Calculations on Li$_3$GaRh$_2$O$_6$ (space group C2/m, #12) with r2SCAN shifted to the HSE06 gap yield a static refractive index n(0) of 2.18, an ε$_∞$ of 4.74, a n at 589 nm of 2.24, an optical birefringence (λ → ∞) of 0.197, a birefringence at 589 nm of 0.222 and a constringence of 24.

With r2SCAN+rVV10 shifted to the HSE06 gap, we obtain for Cu$_2$WSe$_4$ (space group I-42m, #121) a static refractive index n(0) of 2.85, an ε$_∞$ of 8.10, a n at 589 nm of 3.39, an optical birefringence (λ → ∞) of 0.198, a birefringence at 589 nm of 0.326 and a direct optical absorption onset E$_{onset}$ at 1 μm⁻¹ of 2.20 eV.

Calculations on AlSiPo (space group R-3m, #166) with r2SCAN shifted to the HSE06 gap+SOC yield a static refractive index n(0) of 3.14, an ε$_∞$ of 9.87, a n at 589 nm of 3.78, an optical birefringence (λ → ∞) of 0.231, a birefringence at 589 nm of 0.343 and a direct optical absorption onset E$_{onset}$ at 1 μm⁻¹ of 1.87 eV.

With r2SCAN+rVV10 shifted to the HSE06 gap, we obtain for Fr$_2$LiPS$_4$ (space group Fddd, #70) a static refractive index n(0) of 1.94, an ε$_∞$ of 3.75, a n at 589 nm of 1.99, an optical birefringence (λ → ∞) of 0.028, a birefringence at 589 nm of 0.031 and a constringence of 26.

Calculations on CsRbSb2O4 (space group C2) with r2SCAN shifted to the HSE06 gap yield a static refractive index n(0) of 1.86, an ε$_∞$ of 3.48, a n at 589 nm of 1.92, an optical birefringence (λ → ∞) of 0.148, a birefringence at 589 nm of 0.166 and a constringence of 20.

With r2SCAN+U+rVV10 shifted to the HSE06 gap, we obtain for Rb$_2$TlMn$_2$Cl$_7$ (space group I4/mmm, #139) a static refractive index n(0) of 1.79, an ε$_∞$ of 3.20, a n at 589 nm of 1.82, an optical birefringence (λ → ∞) of 0.005, a birefringence at 589 nm of 0.007 and a constringence of 34.

With r2SCAN+rVV10 shifted to the HSE06 gap, we obtain for C$_{16}$H$_{18}$O$_3$ (space group P2$_1$, #4) a static refractive index n(0) of 1.83, an ε$_∞$ of 3.33, a n at 589 nm of 1.91, an optical birefringence (λ → ∞) of 0.334, a birefringence at 589 nm of 0.450 and a constringence of 12.

With r2SCAN shifted to the HSE06 gap, we obtain for CaLaON (space group P4/mmm) a static refractive index n(0) of 2.35, an ε$_∞$ of 5.53, a n at 589 nm of 2.47, an optical birefringence (λ → ∞) of 0.149, a birefringence at 589 nm of 0.338 and a direct optical absorption onset E$_{onset}$ at 1 μm⁻¹ of 1.45 eV.

With r2SCAN shifted to the HSE06 gap, we obtain for Eu$_3$(BO$_3$)$_2$ (space group C2/c, #15) a static refractive index n(0) of 1.97, an ε$_∞$ of 3.89, a n at 589 nm of 2.11, an optical birefringence (λ → ∞) of 0.083, a birefringence at 589 nm of 0.100 and a direct optical absorption onset E$_{onset}$ at 1 μm⁻¹ of 2.70 eV.

Calculations on C$_6$H$_{12}$Cl$_2$MnN$_4$O$_2$ (space group P2$_1$/c, #14) with r2SCAN+rVV10 shifted to the HSE06 gap yield a static refractive index n(0) of 1.63, an ε$_∞$ of 2.65, a n at 589 nm of 1.65, an optical birefringence (λ → ∞) of 0.079, a birefringence at 589 nm of 0.084 and a constringence of 51.

With r2SCAN shifted to the HSE06 gap, we obtain for valentinite (Sb$_2$O$_3$) a static refractive index n(0) of 2.16, an ε$_∞$ of 4.68, a n at 589 nm of 2.25, an optical birefringence (λ → ∞) of 0.154, a birefringence at 589 nm of 0.177 and a constringence of 17. When Sb2O3 (Pccn) is measured, the refractive index is 2.35 (orthorhombic, at 589 nm) and the size of the birefringence is 0.17 (valentinite, single crystal).

Calculations on Cd$_3$Te$_2$Se (space group Cc, #9) with r2SCAN+rVV10 shifted to the HSE06 gap yield a static refractive index n(0) of 2.63, an ε$_∞$ of 6.93, a n at 589 nm of 2.89, an optical birefringence (λ → ∞) of 0.001, a birefringence at 589 nm of 0.020 and a direct optical absorption onset E$_{onset}$ at 1 μm⁻¹ of 1.52 eV.

With r2SCAN shifted to the HSE06 gap, we obtain for Na3Pa2NbN6 (space group C2/m) a static refractive index n(0) of 2.62, an ε$_∞$ of 6.86, a n at 589 nm of 2.85, an optical birefringence (λ → ∞) of 0.574, a birefringence at 589 nm of 0.731 and a direct optical absorption onset E$_{onset}$ at 1 μm⁻¹ of 2.86 eV.

With r2SCAN+rVV10 shifted to the HSE06 gap, we obtain for Cr$_2$ZrO$_8$ (space group P-3m1, #164) a static refractive index n(0) of 2.25, an ε$_∞$ of 5.05, a n at 589 nm of 2.38, an optical birefringence (λ → ∞) of 0.022, a birefringence at 589 nm of 0.013 and a constringence of 12.

Calculations on Ti$_2$Rh$_2$SbAs (space group Pm, #6) with r2SCAN shifted to the HSE06 gap yield a static refractive index n(0) of 3.93, an ε$_∞$ of 15.4, a n at 589 nm of 4.89, an optical birefringence (λ → ∞) of 0.006, a birefringence at 589 nm of 0.041 and a direct optical absorption onset E$_{onset}$ at 1 μm⁻¹ of 2.10 eV.

With r2SCAN+rVV10 shifted to the HSE06 gap, we obtain for C$_{10}$H$_{16}$N$_{10}$OS$_2$ (space group P-1, #2) a static refractive index n(0) of 1.90, an ε$_∞$ of 3.63, a n at 589 nm of 2.03, an optical birefringence (λ → ∞) of 0.350, a birefringence at 589 nm of 0.508 and a constringence of 7.4.

Calculations on BaAg$_8$S$_5$ (space group P2$_1$/m, #11) with r2SCAN shifted to the HSE06 gap yield a static refractive index n(0) of 2.80, an ε$_∞$ of 7.84, a n at 589 nm of 3.27, an optical birefringence (λ → ∞) of 0.063, a birefringence at 589 nm of 0.114 and a direct optical absorption onset E$_{onset}$ at 1 μm⁻¹ of 2.08 eV.

Calculations on BaMo2(P2O7)2 (space group C2/c) with r2SCAN+U shifted to the HSE06 gap yield a static refractive index n(0) of 1.77, an ε$_∞$ of 3.14, a n at 589 nm of 1.80, an optical birefringence (λ → ∞) of 0.025, a birefringence at 589 nm of 0.028 and a constringence of 42.

Calculations on C11H15N3O3 (space group P21) with r2SCAN+rVV10 shifted to the HSE06 gap yield a static refractive index n(0) of 1.87, an ε$_∞$ of 3.50, a n at 589 nm of 2.08, an optical birefringence (λ → ∞) of 0.540, a birefringence at 589 nm of 0.976 and a direct optical absorption onset E$_{onset}$ at 1 μm⁻¹ of 2.81 eV.

With r2SCAN+U shifted to the HSE06 gap, we obtain for HfVO$_4$ (space group I4$_1$md, #109) a static refractive index n(0) of 2.30, an ε$_∞$ of 5.31, a n at 589 nm of 2.42, an optical birefringence (λ → ∞) of 0.035, a birefringence at 589 nm of 0.054 and a direct optical absorption onset E$_{onset}$ at 1 μm⁻¹ of 2.60 eV.

With r2SCAN shifted to the HSE06 gap, we obtain for K$_3$Mg$_2$HgF$_9$ (space group P-3m1, #164) a static refractive index n(0) of 1.46, an ε$_∞$ of 2.14, a n at 589 nm of 1.47, an optical birefringence (λ → ∞) of 0.006, a birefringence at 589 nm of 0.006 and a constringence of 78.

Calculations on Ca$_3$MgMnO$_6$ (space group R-3c, #167) with r2SCAN+U shifted to the HSE06 gap yield a static refractive index n(0) of 2.01, an ε$_∞$ of 4.03, a n at 589 nm of 2.06, an optical birefringence (λ → ∞) of 0.038, a birefringence at 589 nm of 0.045 and a constringence of 24.

With r2SCAN shifted to the HSE06 gap, we obtain for NaSrHfSbO$_6$ (space group F-43m, #216) a static refractive index n(0) of 1.87, an ε$_∞$ of 3.49, a n at 589 nm of 1.90, a constringence of 47, a direct optical absorption onset E$_{onset}$ at 1 μm⁻¹ of 6.40 eV and a calculated blueshift of the absorption onset from the bandgap of 0.94 eV.

With r2SCAN+U shifted to the HSE06 gap, we obtain for FeS2O6 (space group P-1) a static refractive index n(0) of 1.68, an ε$_∞$ of 2.82, a n at 589 nm of 1.70, an optical birefringence (λ → ∞) of 0.123, a birefringence at 589 nm of 0.140 and a constringence of 37.